Computed values

Crystal	Space group	Functional	Shear modulus [GPa]	Young's modulus [GPa]	Poisson ratio	Density [g/cm³]	Hydrostatic bulk modulus [GPa]	Universal anisotropy index
B2CaS4	No. 148	r²SCAN	11.0	29.6	0.34	2.15	27.0	8.4